| Formula | Space group | Case | Method | Remark | Result |
|---|---|---|---|---|---|
| Zn5S4Te | I-4m2, tetragonal | biaxially strained by +1% in the (001) plane | Stillinger-Weber (force field) | - | energy relative to the unstrained cell 1.768 meV/atom; mean in-plane stress, positive in tension 1.306 GPa |
| Mn2STe | Pm, monoclinic | uniaxial [100] strain of +1.5%, laterally clamped | r2SCAN+rVV10 | - | hole mass (harmonic mean over directions) 0.786 m_e; largest spin moment on one atom 4.111 μB |
| Nb2SnPbO6 | P4/mmm, tetragonal | - | DFT (LDA) | - | density of states within about 0.2 eV of the Fermi level 0.400 states/eV per atom |
| Eu3Mo2O9 | R-3c | - | PBE+U | - | formation energy -2.67 eV per atom |
| NiIr2Si6 | I4/mmm, tetragonal | - | LAK | - | density of states within about 0.2 eV of the Fermi level 0.254 states/eV per atom |
| Ga2Tl2SeTe3 | Fmm2, orthorhombic | - | DFT-PBEsol | - | longest distance from Tl to its first shell of neighbours 3.510 Å |
| Co2GeSi | P4/mmm, tetragonal | - | PET-OMat-S (machine-learned potential) | without LO-TO splitting | highest zone-center phonon 343 cm⁻¹ |
| Sr2TiRuO6 | I4/m | - | DFT-PBE | - | lattice constant a 5.573 Å; lattice constant c 7.919 Å; density 5.673 g/cm³; mean distance to the nearest neighbour 2.111 Å; shortest distance from O to its first shell of neighbours 1.967 Å; longest distance from O to its first shell of neighbours 1.990 Å |